First-principles data

[r2SCAN with independent particles and G0W0's gap, where absorption reaches 1 per μm] Ta2O3Br3 (Amm2, No. 38), gap: G0W0, wavelength: 589, thickness: 500 (remark: by direct transitions alone, 0.31 eV above the indirect gap): optical absorption edge taken at α = 1 μm⁻¹ = 2.85 eV
[r2SCAN with independent particles and HSE06's gap, where absorption reaches 1 per μm] In2GaSiSe3 (P-3m1, No. 164): optical absorption edge taken at α = 1 μm⁻¹ = 1.34 eV
[r2SCAN with independent particles and HSE06's gap, where absorption reaches 1 per μm] Be2GeSiN4 (I-4) (remark: by direct transitions alone, 1.12 eV above the indirect gap): optical absorption edge taken at α = 1 μm⁻¹ = 5.84 eV
[r2SCAN with independent particles and HSE06's gap, where absorption reaches 1 per μm] Y5Si3N9 (Cmce, No. 64) (remark: 0.46 eV above the gap): optical absorption edge taken at α = 1 μm⁻¹ = 3.47 eV
[r2SCAN with independent particles and HSE06's gap, where absorption reaches 1 per μm] Zn2TiGeN4 (Pc, No. 7), gap: HSE06, wavelength: 589, thickness: 500 (remark: by direct transitions alone, 0.30 eV above the indirect gap): optical absorption edge taken at α = 1 μm⁻¹ = 4.35 eV
[r2SCAN+U with independent particles and r2SCAN+U's gap, where absorption reaches 1 per μm] Ca2FeOsO6 (P21/m, No. 11) (remark: by direct transitions alone, 0.41 eV above the indirect gap): optical absorption edge taken at α = 1 μm⁻¹ = 1.34 eV
[r2SCAN with independent particles and HSE06's gap, where absorption reaches 1 per μm] W7Te6S8 (P-6): optical absorption edge taken at α = 1 μm⁻¹ = 1.35 eV
[r2SCAN+U with independent particles and r2SCAN+U's gap, where absorption reaches 1 per μm] MnFe2CrO6 (P1, No. 1) (remark: by direct transitions alone, 0.24 eV above the indirect gap): optical absorption edge taken at α = 1 μm⁻¹ = 0.98 eV